{"formula": "product complex of the gas-phase silylation YCp3 + SiH4 → Y(SiH3)Cp2 + CpH", "case": "singlet", "xc": "ωB97M-V//ωB97X-D3(BJ)", "remark": "not checked against measurements", "ΔH(298 K) relative to separated reactants [kJ/mol]": 102.3}
{"formula": "interstitial H in amorphous In-Ga-Sn-Zn oxide (In:Ga:Sn:Zn = 2:1:1:2)", "case": "145-atom sample no. 1, Fermi level at the conduction band minimum, against ½H2", "xc": "HSE06", "remark": "a learned potential made the glass; the activation energy is too high, to judge by measurements on In-Ga-Zn oxides", "formation energy of the most stable site plus percolation barrier for migration, charge +1 [eV]": 0.36}
{"formula": "ordered Hf0.5Zr0.5O2", "sg": "Pc", "case": "O-site vacancy next to Y substituting for Hf, polar orthorhombic phase, Hf and Zr in alternate (001) planes, charge 0, spin 1/2, on the O site with 2 Hf and 1 Zr at a mean 2.11 Å, about C1 symmetry, nucleus: Zr with 7 O at 2.04 to 2.28 Å, 3.54 Å from the atom with the most spin", "xc": "r2SCAN on HSE06 geometries", "remark": "the isotropic part lacks core polarization; in a test radical the isotropic part was over 25% off the all-electron value", "axial hyperfine parameter b of ⁹¹Zr (defined by A∥ = a + 2b) [MHz]": -0.61}
{"formula": "hydroxylated monoclinic HfO2(-111), with 2.3 terminal OH and 2.3 bridging OH per nm²", "case": "band of the symmetric Mo-O stretch of O bonded to Hf and Mo (one mode per cell) at the reacting site after the step O-H* + O-MoO2Cl* → (O)2MoO2* + HCl (earlier: MoO2Cl2 binds at O-H and loses Cl as HCl), 1.3 nm² cell", "xc": "r2SCAN+rVV10", "remark": "not checked against measurements; other bonds also changed, which the equation doesn't show; the product may have lower forms", "per-cell infrared absorption intensity for light polarized normal to the surface [km/mol]": 140}
{"formula": "H/Si(100)-(2×1) with H-Si-Si-H dimers", "case": "etch step (*Si)2(*SiH)SiF + HF(g) + H2O(g) → (*Si)2SiF2 + *SiH2 + H2O(g) (HF breaking the Si-Si dimer bond, with H2O as the proton's relay; biaxially strained by +2%), 1.23 nm² cell", "xc": "rev-vdW-DF2//r2SCAN+rVV10", "remark": "r2SCAN+rVV10 missed its lab check on barriers; a higher saddle may lie on the way; the saddle covers only part of the step", "intrinsic activation barrier (referenced to the adsorbed reactants) [eV]": 1.10}
{"formula": "Sn at the Ru(0001)/TiN(111) coincidence interface with N-terminated TiN", "case": "one solute atom per 1.01 nm², matched at 16:13 surface cells, rotated by 13.9°, TiN strained by 0.3% and 0.3%", "xc": "r²SCAN", "remark": "not checked against measurements; an idealized interface, with no sites tried inside the TiN", "solute segregation energy to the lowest-energy site from a substitutional site in bulk Ru (negative if bound) [eV]": -0.29}
{"formula": "MIM structure with a monoclinic ZrO2(010) dielectric and TiN(001) electrodes", "case": "Zr atom (bonded to 4 O at 1.92 to 2.10 Å, 1 Cl at 2.61 Å and 1 N at 2.87 Å; bonded to the added Cl; 2.8 Å into the monoclinic ZrO2(010) from the electrode's outer plane) at Cl on O's site (2.3 Å into the monoclinic ZrO2(010) from the electrode's outer plane) in a stack", "xc": "LAK ΔSCF on r2SCAN geometries", "remark": "atoms' shifts narrowly missed their lab check; one small model of the interface; the stack has a lower, rebuilt form; includes a wider rearrangement of the stack; the stack's own moments are left out; without the defect, a final state screened by an electron from the metal, up to 1 eV under the poorly screened one; a final state screened by an electron from the metal, up to 1 eV under the poorly screened one", "defect-induced shift in the Zr 3d binding energy of the same atom [eV]": 0.33}
{"formula": "uncovered (110) face of tungsten", "case": "C atom (bonded to 3 H and Al, and to W of the surface) of intact adsorbed AlMe2(OiPr), coverage 0.88 per nm²", "xc": "r2SCAN on r2SCAN+rVV10 geometries", "remark": "at best metastable, as a reacted form is lower", "Bader atomic charge q(C) in the electronic ground state [e]": -0.76, "Bader charge of C with the core hole (hole charge included) [e]": -1.42, "gain in QTAIM electron population of the adsorbate due to the core hole (exaggerates the charge transfer)": 0.73}
{"formula": "Mo3Al intermetallic", "sg": "Pm-3n", "case": "C trapped at a vacancy of Al, C next to 6 Mo, including the vacancy's formation, C taken from diamond, removed Al referred to the pure element", "xc": "r²SCAN", "remark": "not checked against measurements", "dissolution energy neglecting zero-point vibrations [eV]": 4.44}
{"formula": "MgF2(110)", "case": "reaction Mg* + 2 F* + en(g) → Mg vacancy + MgF2(en)(g) (en = ethylenediamine) at a top Mg atom (originally bonded to 5 F), 1.58 nm² cell", "xc": "rev-vdW-DF2//r2SCAN+rVV10", "remark": "not checked against measurements", "overall reaction energy, normalised to the number of atoms removed [eV]": 3.47}
{"formula": "Rh(CH2CHCH2)(CO)2* dissociation into Rh(CH2CHCH2)(CO)* and CO* on H-precovered Rh(211) (11.2 H/nm²)", "case": "1.07 nm² cell", "xc": "rev-vdW-DF2", "rhodium-carbon distance in the activated complex (bond being broken) [Å]": 2.53, "ν_imag of the transition state (magnitude, slab frozen) [cm^-1]": 136, "net Bader charge of the adsorbate at the transition state [e]": -0.29, "ΔE_ZPE‡ for the forward reaction [eV]": -0.01}
{"formula": "AlHCl2 on Al-terminated NiAl(100)", "xc": "detailed balance with unit sticking on r2SCAN+rVV10//rev-vdW-DF2", "remark": "the same calculation in rev-vdW-DF2 missed its lab check on binding energies", "log10 of the rate constant for desorption in s⁻¹ at 200 °C": -11.8, "log10 of the rate constant for desorption in s⁻¹ at 300 °C": -6.8, "log10 of the rate constant for desorption in s⁻¹ at 400 °C": -3.4}